First-principles data

* β-trisilicon tetranitride, C_Si–V_N center, charge 0, spin 1/2, on the N site with 3 Si at a mean 1.73 Å, about Cs symmetry, nucleus: Si with 4 N at 1.72 to 1.78 Å, 2.83 Å from the atom with the most spin, mean of 2 alike: r2SCAN on HSE06 geometries spin density integrated over the atom's Voronoi cell 0.012 electrons